Compound	Functional	Work of separation [J/m²]	Shortest distance across [Å]	Contact potential [eV]
NbB(010)/hexagonal NbN(10$\bar{1}$0) stack	r2SCAN+rVV10	3.88	2.02	-1.56